| Compound | Symmetry | Case | Functional | Computed Eg (direct) [eV] | observed |
|---|---|---|---|---|---|
| FeGa₁₂Ru₃ | Amm2, orthorhombic | +3.6% biaxial strain parallel to (001) | r²SCAN | 0.505 | - |
| BaSe₃Si | C2/m, monoclinic | - | AM05 | 2.402 | - |
| GeO₄Zn₂ | Imma, orthorhombic | - | GGA-PBEsol | 1.167 | GeO4Zn2 (willemite, R-3): band gap = 4.6 eV |
| LuO₄Sb | I4₁/a, tetragonal | constrained to the LaSbO₄ lattice | HISS | 4.777 | - |
| CaIn₂OS₃ | Cm, monoclinic | - | GGA-PBEsol | 1.515 | - |
| In₂O₃S₃Si₂ | P1, triclinic | - | B3PW91 | 3.254 | - |
| AlCaInSe₄ | I4̄, tetragonal | - | GGA-PBEsol | 2.410 | - |
| ordered Mg₀.₅Zn₀.₅Se | I4̄2d, tetragonal | - | r²SCAN | 2.592 | - |